Simulation summary

When CoAl3O4F4 (Pmm2, #25) is calculated with r2SCAN+U+rVV10, the shear modulus G is 68 GPa and the Young's modulus is 160 GPa.
When NaFe4Sb12 (P1) is calculated with r2SCAN, the shear modulus G is 22 GPa and the Young's modulus is 56 GPa.
We ran r2SCAN on CdF2 (P42/mnm, #136) and found that its shear modulus G is 17 GPa and its Young's modulus is 47 GPa. Experimentally, CdF2 (fluorite, Fm-3m) has a shear modulus of 33.01 GPa (295 K, Hill average of single-crystal constants, ultrasonic pulse).
We ran r2SCAN on full-Heusler Fe2TaAl and found that its shear modulus G is 162 GPa and its Young's modulus is 397 GPa.
When La3Ni26 (P-3m1) is calculated with r2SCAN, the shear modulus G is 70 GPa and the Young's modulus is 184 GPa.
When TiMn2C (I4/mmm, #139) is calculated with r2SCAN, the shear modulus G is 112 GPa and the Young's modulus is 259 GPa.
When Mo6FeCo2B6 (Immm, #71) is calculated with r2SCAN, the shear modulus G is 189 GPa and the Young's modulus is 472 GPa.
We ran r2SCAN on NiPtAl (Pnma, #62) and found that its shear modulus G is 62 GPa and its Young's modulus is 169 GPa.
We ran r2SCAN+U on Be2V(PO4)2 (P21/c) and found that its shear modulus G is 72 GPa and its Young's modulus is 177 GPa.
When Cr2VO6 (P42/mnm, #136) is calculated with r2SCAN+U, the shear modulus G is 115 GPa and the Young's modulus is 296 GPa.
We ran r2SCAN+U on perovskite YTiO3 and found that its shear modulus G is 76 GPa and its Young's modulus is 202 GPa.
We ran r2SCAN+U+rVV10 on CuCoVO4 (R3, #146) and found that its shear modulus G is 15 GPa and its Young's modulus is 42 GPa.